Simulation summary

[r2SCAN] ordered Ga₀.₆₂₅Sc₀.₃₇₅N [P3m1]: lowest zone-center optical phonon frequency (negative if imaginary) = 43.09 cm-1, average high-frequency dielectric constant = 5.874, zero-frequency electronic refractive index (directional average) = 2.424, birefringence (ne − no) = -0.022
[r2SCAN+D3(BJ)] CrIrSe [Cmcm]: lowest zone-center optical phonon frequency (negative if imaginary) = 91.14 cm-1
[HSE06] PtAu₂ [P3̄m1]: lowest zone-center optical phonon frequency (negative if imaginary) = 49.33 cm-1
[r2SCAN] Sc3CuO6 [P-1], +3% biaxial strain in the (010) plane, other dimensions held: lowest zone-center optical phonon frequency (negative if imaginary) = 150.8 cm-1
[HISS] KCoO2 [P4/nmm] (remark: not the ground state): lowest zone-center optical phonon frequency (negative if imaginary) = 108.0 cm-1
[HSE06] Ca4N2ClI [P-6m2], -2% uniaxial strain along [11-20]: lowest zone-center optical phonon frequency (negative if imaginary) = 59.96 cm-1
[PET-MAD-S 1.6 (machine-learned potential)] FrK2I2Br [Cm]: lowest zone-center optical phonon frequency (negative if imaginary) = 22.74 cm-1
[r2SCAN] K₂TlTaSe₄ [I4̄2m], (001) plane strained biaxially by -3.6%: lowest zone-center optical phonon frequency (negative if imaginary) = 40.23 cm-1, average high-frequency dielectric constant = 5.290, zero-frequency electronic refractive index (directional average) = 2.300, birefringence (ne − no) = 0.350